formula; space group; functional; result
CrTl₃Sb₃S₈; R-3m; r2SCAN+rVV10; "μ_0M_s 0.062 T; spin polarisation at the Fermi level 83 %"
NbNaKBr₆; P-31c; r2SCAN+rVV10; μ_0M_s 0.039 T
V2Co9Ni; P4/mmm; DFT-r2SCAN; "μ_0M_s 0.94 T; spin polarisation at the Fermi level -89 %"
AmOBr₃; C2/m; r2SCAN+rVV10; "μ_0M_s 0.34 T; spin polarisation at the Fermi level 100 %"
NpTlK₂F₈; I-4m2; DFT-r2SCAN; μ_0M_s 0.11 T
Ba3RhPd; P21/m; DFT-r2SCAN; "μ_0M_s 0.025 T; spin polarisation at the Fermi level 4 %"
Ce₃CaK₄S₈; R-3m; r2SCAN+rVV10; "μ_0M_s 0.054 T; spin polarisation at the Fermi level 100 %"
CsRb2MoF6; P21/c; r2SCAN+U; μ_0M_s 0.17 T
Ca2NpO5; C2/c; DFT-r2SCAN; μ_0M_s 0.097 T
Ni₃CuK₄F₁₂; Im-3m; r2SCAN+U; μ_0M_s 0.045 T
YbAl3(BO3)4; R32; DFT-r2SCAN; μ_0M_s 0.065 T
TiIn₃Cl₆; P2₁/c; r2SCAN+U+rVV10; μ_0M_s 0.043 T
VBeNaSe₃; Cmcm; DFT-r2SCAN; "μ_0M_s 0.19 T; spin polarisation at the Fermi level 100 %"
AlFe₈Ti₃; R3m; DFT-r2SCAN; "μ_0M_s 1.05 T; spin polarisation at the Fermi level -2 %"
PtRuFeTa; Pmmm; DFT-r2SCAN; "μ_0M_s 0.54 T; spin polarisation at the Fermi level -54 %"
Np₂CrTl₃Te₆; C2/m; r2SCAN+rVV10; "μ_0M_s 0.32 T; spin polarisation at the Fermi level 96 %"
CoFeO₄B warwickite; -; r2SCAN+U; μ_0M_s 0.34 T
Ru₄V₃Ge; R-3m; DFT-r2SCAN; "μ_0M_s 0.21 T; spin polarisation at the Fermi level 56 %"
Sn₄CuNi₁₅; P4/mmm; DFT-r2SCAN; "μ_0M_s 0.15 T; spin polarisation at the Fermi level -61 %"
Pt₇Ni₄Co; P-1; DFT-r2SCAN; "μ_0M_s 0.58 T; spin polarisation at the Fermi level -60 %"
Fr3Ru2O8; R-3m; DFT-r2SCAN; "μ_0M_s 0.12 T; spin polarisation at the Fermi level 100 %"
Hf2MnFe3; P63/mmc; DFT-r2SCAN; "μ_0M_s 0.95 T; spin polarisation at the Fermi level 30 %"
Mn2NiPt9; P4/mmm; DFT-r2SCAN; "μ_0M_s 0.72 T; spin polarisation at the Fermi level -4 %"
Ni₂AgO₄; R-3m; r2SCAN+U; "μ_0M_s 0.15 T; spin polarisation at the Fermi level 100 %"